First-principles data

Compound & Symmetry & Case & Functional & Remark & Result \\
\hline
barium iron niobate (Ba$_{2}$FeNbO$_{6}$) & P4/mmm, No. 123 & neutral Fe vacancy, 40-atom cell & HSE06 & not the ground state & density of states within about 0.4 eV of the Fermi level 0.036 states/eV per atom; spin polarisation near the Fermi level 74.55 %; net spin moment of the cell 12 μB; largest spin moment on one atom 3.788 μB \\
Ta$_{2}$Nb$_{2}$Mn & I4/mmm, No. 139 & neutral Nb vacancy, 25-atom cell & v2-sregTM & - & density of states within about 0.4 eV of the Fermi level 0.873 states/eV per atom \\
Ag$_{3}$In & C2/m, No. 12 & - & LDA & - & density of states within about 0.4 eV of the Fermi level 0.309 states/eV per atom \\
CuSnSb & P3m1, No. 156 & neutral native Sn interstitial, 27-atom cell & r2SCAN & - & density of states within about 0.4 eV of the Fermi level 0.424 states/eV per atom \\
IrAl$_{3}$ & P6$_{3}$/mmc, No. 194 & Ir-site Ga, 5.56% Ga & PBEsol & - & density of states within about 0.4 eV of the Fermi level 0.249 states/eV per atom \\
Pt$_{9}$InSn$_{2}$ & P4/mmm, No. 123 & neutral Pt vacancy (site 3 of 4), 24-atom cell & r2SCAN & - & density of states within about 0.4 eV of the Fermi level 0.488 states/eV per atom \\
Ru$_{2}$NiAgAl$_{6}$ & Amm2, No. 38 & - & HSE06 & - & density of states within about 0.4 eV of the Fermi level 0.129 states/eV per atom \\
BaPd2Al & R-3m & Pb substituting for Al, 1 in 8 & PBEsol & - & density of states within about 0.4 eV of the Fermi level 0.488 states/eV per atom \\
Sr5InGe2 & Fmmm & Al substituting for In, 1 in 4 & HSE06 & - & density of states within about 0.4 eV of the Fermi level 0.600 states/eV per atom \\
ordered W$_{0.25}$Mo$_{0.75}$Ru$_{3}$ & P-6m2, No. 187 & neutral W antisite on the Ru site (next to 2 Mo, 8 Ru and 2 W), 48-atom cell & r²SCAN+D3(BJ)-ATM+SOC & - & density of states within about 0.4 eV of the Fermi level 0.922 states/eV per atom \\
Ca$_{4}$Cu & P-1, No. 2 & neutral Ca vacancy (10-fold site), 30-atom cell & vdW-DF-cx & - & density of states within about 0.4 eV of the Fermi level 0.937 states/eV per atom \\
GdAg2 & I4/mmm & La substituting for Gd, 1 in 9 & PBEsol & - & density of states within about 0.4 eV of the Fermi level 1.136 states/eV per atom; spin polarisation near the Fermi level -58.83 %; net spin moment of the cell 56.94 μB; largest spin moment on one atom 7.019 μB \\
Ti$_{2}$Si$_{2}$MoC$_{5}$ & R3m, No. 160 & neutral C vacancy (next to 1 Mo and 3 Si), 40-atom cell & r²SCAN+SOC & - & density of states within about 0.4 eV of the Fermi level 0.292 states/eV per atom \\
W$_{3}$B$_{2}$ & P4/mbm, No. 127 & B-site Ga, 1 in 12 & SG4 & - & density of states within about 0.4 eV of the Fermi level 0.453 states/eV per atom \\
ScRh$_{3}$B & Pm-3m, No. 221 & neutral B vacancy, 35-atom cell & HISS & - & density of states within about 0.4 eV of the Fermi level 0.432 states/eV per atom \\
ordered Ta$_{0.5}$Nb$_{0.5}$Al & P4/mmm, No. 123 & - & r2SCAN & - & density of states within about 0.4 eV of the Fermi level 0.453 states/eV per atom \\